First-principles data

zinc-blende GaAs (F-43m), temperature: 300
functional: DFT-r2SCAN
lattice thermal conductivity along c at 300 K by the Boltzmann equation in r2SCAN: 44.30 W/(m K)
measured: thermal conductivity 0.46 W/(cm K) (high resistivity)

defect chalcopyrite CdGa2Te4, temperature: 300
functional: DFT-r2SCAN
lattice thermal conductivity along c at 300 K by the Boltzmann equation in r2SCAN: 3.96 W/(m K)